{"compound": "Ru(0001), with a quarter layer of O in hcp hollows (2×2)", "system": "surface Ru atom (bonded to 9 Ru, and to F of the adsorbate; 1.2 Å below the adsorbate-free surface's top heavy atom; one of 2 alike) beside intact adsorbed MoF6, coverage 0.99 per nm²", "method": "RPBE ΔSCF on r²SCAN+rVV10 geometries", "remark": "its lab check passed, but had no case like this; partly dissociated, with a bond stretched by over 18%", "Fermi-referenced Ru 3d5/2 XPS binding energy calibrated to a single measured peak [eV]": 279.74, "ΔEB(Ru 3d5/2) relative to the substrate line [eV]": -0.26}
{"compound": "clean (110) surface of RuAl", "system": "surface Ru atom (bonded to 6 Al and 4 Ru, and to Cl of the adsorbate; 0.1 Å above the adsorbate-free surface's top heavy atom; one of 3 alike) beside reacted TaCl5 (split into Cl4Ta (on Al and Ru) and Cl (on Al and Ru)), adsorption density 1.00 nm⁻²", "method": "RPBE ΔSCF on r²SCAN+rVV10 geometries", "remark": "its lab check passed, but had no case like this; its calibration, in a metal, may not carry over; other products may be lower", "Fermi-referenced Ru 3d5/2 XPS binding energy calibrated to a single measured peak [eV]": 278.72}